Calculations on diffusion of the pair of substitutional C and a vacancy on Si sites along the (011) twin boundary in C54 TiSi2 (axis convention a < b < c (shortest to longest)) with RPBE (remark: not checked against measurements) yield a ΔE<sub>seg</sub> (reference: same defect in bulk TiSi<sub>2</sub>, negative = segregation favored) of -0.10 eV.